RPA@r2SCAN run on HfSSe in P63mc finished: formation energy = -1.66 eV per atom
HSE06 run on YSb2O4Cl in P4/mmm (remark: doubtful: it includes the strain energy of another functional's geometry) finished: formation energy = -2.10 eV per atom
mBEEF run on AlZnSbO in P4/nmm (remark: doubtful: it includes the strain energy of another functional's geometry) finished: formation energy = -0.99 eV per atom
BEEF-vdW run on Sn4Zn4Te3Se5 in Cm (remark: doubtful: it includes the strain energy of another functional's geometry) finished: formation energy = -0.37 eV per atom
rVV10 run on MoPtSe2Te2 in P-3m1 finished: formation energy = -0.17 eV per atom
N12 run on Sc3Sn2N4 in R-3m finished: formation energy = -0.70 eV per atom
LDA run on BaSr2Hg4 in Immm (remark: doubtful: it includes the strain energy of another functional's geometry) finished: formation energy = -0.47 eV per atom
MACE-MPA-0+D3(BJ) (machine-learned potential) run on InGaTe2 in P3m1 finished: formation energy = -0.30 eV per atom
r2SCAN run on WAlO4 in C2/m finished: formation energy = -2.57 eV per atom
vdW-DF-cx run on ScGaWO6 in P-31c (remark: doubtful: it includes the strain energy of another functional's geometry) finished: formation energy = -2.68 eV per atom
SevenNet-l3i5 (machine-learned potential) run on Fe7Pd2 in P-3m1 finished: formation energy = -0.04 eV per atom
mBEEF run on NiPt2AgAl4 in Pmmm (remark: doubtful: it includes the strain energy of another functional's geometry) finished: formation energy = -0.78 eV per atom